DFT results

harmonic transition-state theory on r2SCAN+rVV10//rev-vdW-DF2 gives the reaction Mo(C6H6)2* → Mo(cyclo[CCHCHCHCHCH])(C6H6)* + H* on Si-terminated tetragonal MoSi2(112) precovered with 6.1 Cl per nm² (supercell area of 1.65 nm²) (remark: the same calculation in rev-vdW-DF2 missed its lab check on clean surfaces' barriers; the surface itself rearranges; the layer rearranges into a higher form than its reference, and a lower one may exist; the search may have missed a lower arrangement of the layer; may include a further rebuilding of the surface; any barrier to entering the layer is left out; only an estimate, as no saddle converged; may be too fast, as any rise to the separated fragments isn't counted) a log10 γ (reaction probability per gas-phase collision with the surface, no blocking by the layer, 300 °C) of -4.0.
harmonic transition-state theory on r2SCAN+rVV10//rev-vdW-DF2 predicts that Cl elimination from adsorbed MoO2Cl2 to adsorbed MoO2Cl on Si-terminated Mo3Si(110) already carrying 7.4 Cl/nm² (supercell area of 1.35 nm²) (remark: the same calculation in rev-vdW-DF2 missed its lab check on clean surfaces' barriers; the barrier may be too high, as the path starts above the reactants' lowest state; the layer rearranges into a higher form than its reference, and a lower one may exist; the saddle is mainly another motion than the bond's breaking; may be too fast, as any rise to the separated fragments isn't counted) has a log10 γ (reaction probability per gas-phase collision with the surface, no blocking by the layer, 300 °C) of -10.2.
harmonic transition-state theory on optB88-vdW//rev-vdW-DF2 gives the reaction Ru(cymene)(chd)* → Ru(cyclo[C(CH(CH2)(CH3))CHCHC(CH3)CHCH])(chd)* + H* on Ru(10-15) precovered with 5.9 O per nm² (1.69 nm² cell, chd: 1,3-cyclohexadiene, cymene: p-cymene) (remark: the same calculation in rev-vdW-DF2 missed its lab check on clean surfaces' barriers; the layer rearranges into a higher form than its reference, and a lower one may exist; the search may have missed a lower arrangement of the layer; may be too fast, as any rise to the separated fragments isn't counted) a log10 γ (reaction probability per gas-phase collision with the surface, no blocking by the layer, 300 °C) of 0.0.
harmonic transition-state theory on r2SCAN+rVV10//rev-vdW-DF2 gives SiH3Cl* → SiH2Cl* + H* on Si-terminated C54-TiSi2(111) with 5.9 I/nm² preadsorbed (supercell area of 1.36 nm²) (remark: the same calculation in rev-vdW-DF2 missed its lab check on clean surfaces' barriers; the layer has a lower arrangement that the search missed; the saddle has no imaginary mode on a rigid slab; the surface itself rearranges; the layer rearranges into a higher form than its reference, and a lower one may exist; any barrier to entering the layer is left out) a log10 γ (reaction probability per gas-phase collision with the surface, no blocking by the layer, 300 °C) of -5.7.
harmonic transition-state theory on optB88-vdW//rev-vdW-DF2 predicts that the reaction HCOOH* → CHOH* + O* on Mo(321) precovered with 1.8 acac per nm² (1.67 nm² cell, acac: acetylacetonate) (remark: the same calculation in rev-vdW-DF2 missed its lab check on clean surfaces' barriers; the layer has a lower arrangement that the search missed; any barrier to entering the layer is left out) has a log10 γ (reaction probability per gas-phase collision with the surface, no blocking by the layer, 300 °C) of 0.0.
harmonic transition-state theory on RPBE//rev-vdW-DF2 predicts that the reaction NH3* → NH2* + H* on Ir(111) precovered with 1.9 CH2CHCH2 per nm² (1.03 nm² cell) (remark: any barrier to entering the layer is left out) has a log10 γ (reaction probability per gas-phase collision with the surface, no blocking by the layer, 300 °C) of -9.4.
harmonic transition-state theory on r2SCAN+rVV10//rev-vdW-DF2 predicts that CH3CH2OH* → CH2CH2OH* + H* on acac-precovered Rh(111) (1.9 acac/nm²) (1.57 nm² cell, acac: acetylacetonate) (remark: the same calculation in rev-vdW-DF2 missed its lab check on clean surfaces' barriers; any barrier to entering the layer is left out; the slab's lower magnetic state isn't used) has a log10 γ (reaction probability per gas-phase collision with the surface, no blocking by the layer, 300 °C) of -0.9.
harmonic transition-state theory on optB88-vdW//rev-vdW-DF2 gives the reaction Al(CH3CH(CH2)CH3)2(Me-amd)* → Al(CH3CH(CH2)CH3)(Me-amd)* + CH3CH(CH2)CH3* on Al/Sc-terminated Al3Sc(111) (Me-amd: N,N'-dimethylacetamidinate) (remark: the same calculation in rev-vdW-DF2 missed its lab check on barriers) a log10 γ at 300 °C, γ = reaction probability per gas-surface collision of -0.3.
harmonic transition-state theory on optB88-vdW//rev-vdW-DF2 gives TaI5(ads) → TaI4(ads) + I(ads) on Al-terminated Al3Ta(110), CH3CH(CH2)CH3-precovered at 3.6 nm⁻² (supercell area of 1.4 nm²) (remark: the same calculation in rev-vdW-DF2 missed its lab check on clean surfaces' barriers; the layer rearranges into a higher form than its reference, and a lower one may exist; any barrier to entering the layer is left out; may be too fast, as any rise to the separated fragments isn't counted) a log10 γ (reaction probability per gas-phase collision with the surface, no blocking by the layer, 300 °C) of 0.0.
harmonic transition-state theory on RPBE//rev-vdW-DF2 predicts that the reaction Ni(iPr-amd)2* → Ni(CH3CH(CH3)NC(CH3)NC(CH3)CH3)(iPr-amd)* + H* on Al/Ni-terminated NiAl(110) precovered with 4.9 C2H5 per nm² (1.64 nm² cell, iPr-amd: N,N'-diisopropylacetamidinate) (remark: the barrier may be too high, as the path starts above the reactants' lowest state; may be too fast, as any rise to the separated fragments isn't counted) has a log10 γ (reaction probability per gas-phase collision with the surface, no blocking by the layer, 300 °C) of -34.4.
harmonic transition-state theory on rev-vdW-DF2 gives the RuAl(100) surface reaction RuF5* → RuF4* + F* (Al-terminated slab, 14.9 at./nm² of preadsorbed Al) (supercell area of 1.07 nm²) (remark: this method missed its lab check on clean surfaces' barriers; the surface itself rearranges; the layer is metastable; may be too fast, as any rise to the separated fragments isn't counted; further bonds break past the saddle) a log10 γ at 300 °C, γ = reaction probability per gas-surface collision of 0.0.
harmonic transition-state theory on rev-vdW-DF2 gives the reaction NbBr5* → NbBr4* + Br* on Si-terminated NbSi2(10-12) precovered with 7.8 Cl per nm² (1.53 nm² cell) (remark: this method missed its lab check on clean surfaces' barriers; the layer has a lower arrangement that the search missed; the surface itself rearranges; the layer rearranges into a higher form than its reference, and a lower one may exist; any barrier to entering the layer is left out; may be too fast, as any rise to the separated fragments isn't counted) a log10 γ (reaction probability per gas-phase collision with the surface, no blocking by the layer, 300 °C) of -6.0.